With RPBE, we obtain for interfacial diffusion of Ar at the Ru(0001)/TiN(111) coincidence interface with Ti-terminated TiN (near-coincidence 16:13 cell, rotated through 13.9°, TiN layer under 0.3% and 0.3% in-plane strain) (remark: the same calculation in r2SCAN missed its lab check; an idealized interface) an energy of the substitutional Ar above the most stable state of Ar there of 0.11 eV and an energy of the pair of substitutional Ar and a vacancy on Ru sites above the most stable state of Ar there of 0.00 eV.